Computed values

r2SCAN+rVV10 run on RbLaVS4 [P-1] finished: computed bandgap = 0.25 eV
r2SCAN run on Sr3Zn2Ga [P4/mmm] finished: average volume per atom = 29.3 Å3/atom
r2SCAN+SOC run on Sr5P4 [Cmce] finished: Eg (r2SCAN+SOC) = 1.06 eV
HSE06 run on SrNiPdAs2 [I-4m2] finished: computed bandgap = 0.00 eV
r2SCAN run on CuSbOS [P4/nmm] finished: ρ_calc = 6.39 g cm⁻³
r2SCAN run on Ti5Fe4Co [P4/mmm] finished: volume-normalized absorption cross section of a small nanosphere in water (400–700 nm) = 7.6 μm²/μm³, volume-normalized absorption cross section of a small nanosphere in water (700–1350 nm) = 3.8 μm²/μm³
r2SCAN run on V5W2Fe [I4/mmm] finished: tungsten electric field gradient (Vzz) = 9.36 ×10²¹ V/m², tungsten electric field gradient (EFG) asymmetry parameter = 0.00, iron electric field gradient (Vzz) = 1.05 ×10²¹ V/m², iron electric field gradient (EFG) asymmetry parameter = 0.00
r2SCAN+rVV10 run on Nb2Se9 [P-1] finished: average atomic basin volume of niobium from Bader analysis = 13.0 Å3, average atomic basin volume of selenium from Bader analysis = 28.6 Å3
r2SCAN shifted to the HSE06 gap run on CdB5O7F3 [Cmc2_1] finished: long-wavelength refractive index = 1.57, clamped-ion dielectric permittivity ε(∞) = 2.45, RI at 589 nm = 1.58, long-wavelength refractive-index anisotropy = 0.063, birefringence at 589 nm = 0.066, Abbe number Vd = 86
r2SCAN run on Ca3B2S6 [C2/c] finished: average atomic basin volume of calcium from Bader analysis = 13.6 Å3, average atomic basin volume of boron from Bader analysis = 4.2 Å3, average atomic basin volume of sulfur from Bader analysis = 29.8 Å3
r2SCAN run on SrAu4In [F-43m] finished: Im ε_inter at ħω = 3 eV = 8.1, Im ε_inter at ħω = 5 eV = 4.3
r2SCAN+rVV10 run on AuSnGeAs [R3m] finished: mean interband ε″ (800–2500 nm) = 17
r2SCAN run on ordered Na2AgSb0.5P0.5 [Amm2] finished: average net Bader charge per Na atom = 0.82 e, average net Bader charge per Ag atom = -0.31 e, average net Bader charge per Sb atom = -1.30 e, average net Bader charge per P atom = -1.33 e
r2SCAN+U shifted to the HSE06 gap run on ScTaVO6 [P4_2nm] finished: long-wavelength refractive index = 2.25, clamped-ion dielectric permittivity ε(∞) = 5.08, RI at 589 nm = 2.35, long-wavelength refractive-index anisotropy = 0.025, birefringence at 589 nm = 0.013, Abbe number Vd = 15
r2SCAN run on Sr2Au3Zn5 [Ibam] finished: Au 5d PDOS per atom integrated over occupied states = 9.8, centroid of the occupied Au 5d PDOS (EF = 0) = -4.85 eV, Zn 3d PDOS per atom integrated over occupied states = 10, centroid of the occupied Zn 3d PDOS (EF = 0) = -7.50 eV
r2SCAN run on CaAgSn2 [I4/mmm], 119Sn Mössbauer spectrum finished: ⟨δ⟩ relative to CaSnO3 or SnO2 = 2.41 mm/s